At the r2SCAN + defect scattering theory level, Pd substituting for Cu in CuAl2 (I4/mcm) (remark: not checked against measurements) shows a Δρ_0,avg/c in the dilute limit of 1.29 μΩ cm per at.%, a dρ_0,a/dc (c → 0) of 1.32 μΩ cm per at.% and a specific residual resistivity along the c axis (dilute limit) of 1.24 μΩ cm per at.%.
At the r2SCAN + defect scattering theory level, the Al vacancy in Al3Hf (I4/mmm) (Wyckoff position 2b (Al), D0_22 phase) (remark: not checked against measurements) shows a Δρ_0,avg/c in the dilute limit of 14.9 μΩ cm per at.%, a dρ_0,a/dc (c → 0) of 7.93 μΩ cm per at.% and a specific residual resistivity along the c axis (dilute limit) of 29.0 μΩ cm per at.%.
At the LAK + defect scattering theory level, substitutional Cl (Cl_Ti) in the off-centre configuration in Ti5Si3 (P6_3/mcm) (Ti sublattice, 4d sites) (remark: not checked against measurements; only the initial slope, as a whole at.% may add far less) shows a Δρ_0,avg/c in the dilute limit of 125 μΩ cm per at.%.
At the PBEsol + defect scattering theory level, substitutional F (F_Ni) in the off-centre configuration in NiSi2 (Fm-3m) (remark: not checked against measurements; the real crystal may never be dilute in its defects) shows a specific residual resistivity (dilute limit) of 29.4 μΩ cm per at.%.